Simulation summary

amorphous HfO2 with 6.7 OH per nm², then modified (added HF: 6.7 per nm²), recoil ejection of H2O from the surface, kick along the outward normal to the group H2O as a whole, which has no covalent bonds to the surface and whose H is outermost, 1.19 nm² cell at 0 K; r²SCAN molecular dynamics (remark: not checked against measurements; may be off, as the trajectory didn't conserve energy well; a learned potential made the glass); estimated outward translational kinetic energy of emitted H2O far from the surface, given a recoil of 1.017 eV 0.03 eV